Simulation summary

compound	method	result
GaSe, doped with 10^17.2 cm⁻³ Cd, grown at 900 °C with anion share 0.7	HSE06 defect energies in mass action	base-10 logarithm of the hole concentration per cm³ 15.79; log10 dopant solubility [cm^-3] 17.79; thermodynamic supersaturation -0.237 eV
CuScO2 with Mg impurities at 10^17.8 cm⁻³, obtained under growth conditions of T = 450 °C, anion share 0 and Cu share 1	VASP (PBEsol with hybrid band edges)	base-10 logarithm of the hole concentration per cm³ 17.18; log10 of the compensating charge density in e/cm³ 15.3; thermodynamic supersaturation -0.0746 eV
ZnTe doped to 10^19.7 cm⁻³ with sodium, grown at 1000 °C in 10^0 bar of hydrogen with the anion chemical potential a fraction 0.9 of the way from the anion-poor to the anion-rich limit, and subsequently annealed at 700 °C	VASP (PBEsol with hybrid band edges)	base-10 logarithm of the hole concentration per cm³ 18.08; log10 of the compensating charge density in e/cm³ 18.98; thermodynamic supersaturation 0.110 eV
GeSi grown at 900 °C with 30% Si and Ga doping of 10^19.5 cm⁻³	VASP (PBEsol)	base-10 logarithm of the hole concentration per cm³ 19.51; thermodynamic supersaturation -0.657 eV
Si, doped with 10^19.71 cm⁻³ Ga, grown at 1200 °C	HSE (25% exact exchange in Si, 33% in Ge) defect energies with mass action	base-10 logarithm of the hole concentration per cm³ 19.71; log10 of the compensating charge density in e/cm³ 13.37; thermodynamic supersaturation -0.196 eV
WS2 with 20% MoS2, doped with 10^17.4 cm⁻³ Nb, grown at 650 °C with anion share 0.75	VASP (PBEsol)	base-10 logarithm of the hole concentration per cm³ 17.12; acceptor ionization energy 0.107 eV; thermodynamic supersaturation -1.17 eV
Nb-doped WSe2 (10^20.3 cm⁻³) grown at 700 °C with an anion share of 0.65	our DFT code (r2SCAN)	base-10 logarithm of the hole concentration per cm³ 20.30; acceptor ionization energy 0.0823 eV; thermodynamic supersaturation -0.230 eV
B-doped 3C-SiC (10^17 cm⁻³) grown at 2000 °C with an anion share of 1	VASP (PBEsol)	base-10 logarithm of the hole concentration per cm³ 16.91; log10 of the compensating charge density in e/cm³ 15.3; thermodynamic supersaturation -1.26 eV
CuI, doped with 10^20.7 cm⁻³ Li and 10^19.5 cm⁻³ Ag, grown at 300 °C with anion share 1	VASP (PBEsol with hybrid band edges)	base-10 logarithm of the hole concentration per cm³ 19.37; log10 of the compensating charge density in e/cm³ 17.47; log10 dopant solubility [cm^-3] 21.36; thermodynamic supersaturation -0.0755 eV
AlSb doped to 10^19.3 cm⁻³ with zinc, grown at 400 °C in 10^−3 bar of hydrogen with the anion chemical potential a fraction 0.45 of the way from the anion-poor to the anion-rich limit, and subsequently annealed at 350 °C	VASP (PBEsol)	base-10 logarithm of the hole concentration per cm³ 19.30; acceptor ionization energy 0.0303 eV; thermodynamic supersaturation -0.144 eV
Be-doped AlSb (10^20.4 cm⁻³) grown at 850 °C with an anion share of 0.65	HSE (33% exact exchange) defect energies in mass action	base-10 logarithm of the hole concentration per cm³ 20.32; thermodynamic supersaturation 0.452 eV
Mg-doped InP (10^18 cm⁻³) grown at 600 °C with an anion share of 1	our DFT code (r2SCAN)	base-10 logarithm of the hole concentration per cm³ 17.92; log10 of the compensating charge density in e/cm³ 13.66; thermodynamic supersaturation 0.406 eV